Simulation summary

compound  symmetry  system  theory  remark  result  experimental value
cubic Co3 Cr1 S4  P-43m, #215  -  PET-OMat-S (machine-learned potential)  -  K0 54 GPa  -
tetragonal Ge1 Nb1 Ta1  I4/mmm, #139  -  HSE06 hybrid DFT  -  calculated band gap 0.00 eV  -
tetragonal ordered Ba1.5Sr0.5NiSbO6  P-4m2, #115  -  AM05  -  D(E) averaged from about 0.4 eV below to about 0.4 eV above EF 0.416 states/eV per atom  -
monoclinic Au2 In2 Sc3 Zn2  Cm, #8  -  GGA-PBEsol  -  lowest ω_opt(Γ) (< 0 if imaginary) 51.21 cm^-1  -
tetragonal Co1 Mo4 Nb5  P4/mmm, #123  -  r2SCAN meta-GGA  -  calculated band gap 0.00 eV  -
trigonal Al6 As1 N1 P4  P3m1, #156  -  GGA-PBEsol  -  E_onset (α = 10 μm⁻¹) 3.202 eV; spectral reflectance at 589 nm 28.69 %; n(589 nm) 3.300; imaginary refractive index (589 nm) 0.145; n(193 nm) 1.512; imaginary refractive index (193 nm) 2.697  -
orthorhombic Fe1 Ga1 Mn14  Amm2, #38  -  GGA-PBEsol  doubtful  formation energy per atom -0.01 eV per atom  -
bismuthinite (Bi2S3)  Pnma, #62  -3% uniaxial strain along [001]  M06  -  calculated band gap 2.74 eV  unstrained Bi2S3 (orthorhombic, Pnma): band gap 1.25 eV
tetragonal Mo1 Zr7  P4/mmm, #123  -  SevenNet-0 (machine-learned potential)  -  elastic stiffness coefficient c44 0.66 GPa; VRH Poisson's ratio 0.476  -
orthorhombic Cu1 Mn1 Zr2  Immm, #71  -  GGA-PBEsol  -  mean atomic volume 16.1 Å³ per atom  -
monoclinic Bi1 Mn2 Na3 O6  C2, #5  -  DD-r2SCANH  -  calculated band gap 2.60 eV  -
orthorhombic Co6 Cu5 Nb1  Cmmm, #65  -  SevenNet-l3i5 (machine-learned potential)  -  Hill shear modulus 62.92 GPa; Young's modulus (Voigt–Reuss–Hill average) 170.6 GPa; VRH Poisson's ratio 0.355; speed of sound (longitudinal, polycrystalline) 5.590 km s⁻¹; aggregate shear-wave velocity VS 2.648 km s⁻¹; Debye temperature from elastic constants 389.8 K  -